First-principles data

* In2SnBi (P4mm): r2SCAN+rVV10 unscreened Drude plasma frequency ħω_p 7.50 eV, minimum unscreened plasma energy over polarizations 6.46 eV, lowest bulk plasmon energy 12.12 eV, quasi-static Q_LSPR (−ε_1/ε_2) at 633 nm 1.3, total solar absorptance of an opaque surface 14 %, T_lum (film thickness 10 nm) 11 %
* Ir2Ca2Ge (C2/c): r2SCAN unscreened Drude plasma frequency ħω_p 2.12 eV, minimum unscreened plasma energy over polarizations 1.17 eV, lowest bulk plasmon energy 13.44 eV, total solar absorptance of an opaque surface 54 %, T_lum (film thickness 10 nm) 30 %, width of the energy range where the principal components of Re ε differ in sign 0.00 eV
* Ni4Ca2Ge3P (P4mm): r2SCAN unscreened Drude plasma frequency ħω_p 4.80 eV, lowest bulk plasmon energy 17.03 eV, total solar absorptance of an opaque surface 43 %, T_lum (film thickness 10 nm) 43 %, width of the energy range where the principal components of Re ε differ in sign 0.00 eV, mean imaginary dielectric constant ε₂ due to interband transitions at wavelengths of 800 to 2500 nm 20
* Pt8Hf (I4/mmm): r2SCAN unscreened Drude plasma frequency ħω_p 5.95 eV, minimum unscreened plasma energy over polarizations 5.81 eV, quasi-static Q_LSPR (−ε_1/ε_2) at 633 nm 0.37, total solar absorptance of an opaque surface 32 %, T_lum (film thickness 10 nm) 21 %, width of the energy range where the principal components of Re ε differ in sign 0.00 eV
* CsVSe3 (C2221): r2SCAN+rVV10 unscreened Drude plasma frequency ħω_p 1.50 eV, minimum unscreened plasma energy over polarizations 0.62 eV, lowest bulk plasmon energy 12.56 eV, total solar absorptance of an opaque surface 68 %, T_lum (film thickness 10 nm) 54 %, width of the energy range where the principal components of Re ε differ in sign 0.30 eV
* Ba2Ga7Si (P-4m2): r2SCAN unscreened Drude plasma frequency ħω_p 4.92 eV, minimum unscreened plasma energy over polarizations 1.79 eV, lowest bulk plasmon energy 12.14 eV, quasi-static Q_LSPR (−ε_1/ε_2) at 633 nm 0.01, total solar absorptance of an opaque surface 38 %, T_lum (film thickness 10 nm) 17 %
* IrTcHf2 (Fm-3m): r2SCAN unscreened Drude plasma frequency ħω_p 3.49 eV, lowest bulk plasmon energy 14.40 eV, total solar absorptance of an opaque surface 48 %, T_lum (film thickness 10 nm) 17 %, mean imaginary dielectric constant ε₂ due to interband transitions at wavelengths of 800 to 2500 nm 22
* ScLi2SbO (P4/mmm): r2SCAN unscreened Drude plasma frequency ħω_p 1.35 eV, minimum unscreened plasma energy over polarizations 0.91 eV, lowest bulk plasmon energy 13.00 eV, total solar absorptance of an opaque surface 66 %, T_lum (film thickness 10 nm) 44 %, width of the energy range where the principal components of Re ε differ in sign 0.00 eV
* MoNbS3 (P2_1/m): r2SCAN unscreened Drude plasma frequency ħω_p 2.73 eV, minimum unscreened plasma energy over polarizations 0.79 eV, lowest bulk plasmon energy 22.36 eV, total solar absorptance of an opaque surface 59 %, T_lum (film thickness 10 nm) 38 %, width of the energy range where the principal components of Re ε differ in sign 0.22 eV
* SnZr4Si (P4/mcc): r2SCAN unscreened Drude plasma frequency ħω_p 3.04 eV, minimum unscreened plasma energy over polarizations 2.42 eV, lowest bulk plasmon energy 16.58 eV, total solar absorptance of an opaque surface 45 %, T_lum (film thickness 10 nm) 27 %, width of the energy range where the principal components of Re ε differ in sign 0.00 eV
* Pd5SbP (P4/mmm): r2SCAN unscreened Drude plasma frequency ħω_p 4.72 eV, minimum unscreened plasma energy over polarizations 4.62 eV, lowest bulk plasmon energy 16.25 eV, total solar absorptance of an opaque surface 42 %, T_lum (film thickness 10 nm) 24 %, width of the energy range where the principal components of Re ε differ in sign 0.00 eV
* AlZn2Sc3 (P4/mmm): r2SCAN unscreened Drude plasma frequency ħω_p 3.64 eV, minimum unscreened plasma energy over polarizations 3.38 eV, lowest bulk plasmon energy 13.73 eV, quasi-static Q_LSPR (−ε_1/ε_2) at 633 nm 0.06, total solar absorptance of an opaque surface 47 %, T_lum (film thickness 10 nm) 24 %
* CoNiSi4 (P4/mmm): r2SCAN unscreened Drude plasma frequency ħω_p 5.80 eV, minimum unscreened plasma energy over polarizations 5.54 eV, lowest bulk plasmon energy 20.60 eV, total solar absorptance of an opaque surface 49 %, T_lum (film thickness 10 nm) 42 %, width of the energy range where the principal components of Re ε differ in sign 0.00 eV
* D019 Co3W: r2SCAN unscreened Drude plasma frequency ħω_p 2.46 eV, lowest bulk plasmon energy 10.83 eV, total solar absorptance of an opaque surface 36 %, T_lum (film thickness 10 nm) 9 %, mean imaginary dielectric constant ε₂ due to interband transitions at wavelengths of 800 to 2500 nm 47
* Cu6Sr2As3 (P-62m): r2SCAN unscreened Drude plasma frequency ħω_p 2.57 eV, minimum unscreened plasma energy over polarizations 0.97 eV, lowest bulk plasmon energy 14.07 eV, total solar absorptance of an opaque surface 57 %, T_lum (film thickness 10 nm) 35 %, width of the energy range where the principal components of Re ε differ in sign 0.46 eV
* ScGd3O (Pm-3m): r2SCAN unscreened Drude plasma frequency ħω_p 2.46 eV, lowest bulk plasmon energy 12.55 eV, quasi-static Q_LSPR (−ε_1/ε_2) at 633 nm 0.25, total solar absorptance of an opaque surface 44 %, T_lum (film thickness 10 nm) 30 %, mean imaginary dielectric constant ε₂ due to interband transitions at wavelengths of 800 to 2500 nm 30
* Mg2Ni2Sn (C2/c): r2SCAN unscreened Drude plasma frequency ħω_p 4.26 eV, minimum unscreened plasma energy over polarizations 3.60 eV, lowest bulk plasmon energy 14.10 eV, quasi-static Q_LSPR (−ε_1/ε_2) at 633 nm 0.22, total solar absorptance of an opaque surface 39 %, T_lum (film thickness 10 nm) 25 %
* GaCrMn2 (P4/mmm): r2SCAN unscreened Drude plasma frequency ħω_p 4.73 eV, minimum unscreened plasma energy over polarizations 4.10 eV, lowest bulk plasmon energy 14.91 eV, quasi-static Q_LSPR (−ε_1/ε_2) at 633 nm 0.07, total solar absorptance of an opaque surface 44 %, T_lum (film thickness 10 nm) 33 %
* La3Cu2In (P4/mmm): r2SCAN unscreened Drude plasma frequency ħω_p 4.14 eV, lowest bulk plasmon energy 11.26 eV, quasi-static Q_LSPR (−ε_1/ε_2) at 633 nm 0.04, total solar absorptance of an opaque surface 40 %, T_lum (film thickness 10 nm) 24 %, width of the energy range where the principal components of Re ε differ in sign 0.00 eV
* IrPtGe2 (Pmn21): r2SCAN unscreened Drude plasma frequency ħω_p 3.84 eV, minimum unscreened plasma energy over polarizations 2.64 eV, lowest bulk plasmon energy 20.56 eV, total solar absorptance of an opaque surface 52 %, T_lum (film thickness 10 nm) 23 %, width of the energy range where the principal components of Re ε differ in sign 0.17 eV
* AlVFe2 (P4/mmm): r2SCAN unscreened Drude plasma frequency ħω_p 2.11 eV, minimum unscreened plasma energy over polarizations 1.66 eV, lowest bulk plasmon energy 18.35 eV, total solar absorptance of an opaque surface 43 %, T_lum (film thickness 10 nm) 11 %, width of the energy range where the principal components of Re ε differ in sign 0.00 eV
* Ag4PtLa5 (P4/mmm): r2SCAN unscreened Drude plasma frequency ħω_p 4.30 eV, minimum unscreened plasma energy over polarizations 3.76 eV, lowest bulk plasmon energy 10.64 eV, quasi-static Q_LSPR (−ε_1/ε_2) at 633 nm 0.08, total solar absorptance of an opaque surface 42 %, T_lum (film thickness 10 nm) 33 %
* Ga2PdBaGe (I4mm): r2SCAN unscreened Drude plasma frequency ħω_p 5.21 eV, minimum unscreened plasma energy over polarizations 4.19 eV, lowest bulk plasmon energy 12.20 eV, quasi-static Q_LSPR (−ε_1/ε_2) at 633 nm 0.13, total solar absorptance of an opaque surface 42 %, T_lum (film thickness 10 nm) 27 %
* Cu4TiZr (P4/mmm): r2SCAN unscreened Drude plasma frequency ħω_p 2.77 eV, minimum unscreened plasma energy over polarizations 1.79 eV, lowest bulk plasmon energy 13.45 eV, total solar absorptance of an opaque surface 45 %, T_lum (film thickness 10 nm) 24 %, width of the energy range where the principal components of Re ε differ in sign 0.00 eV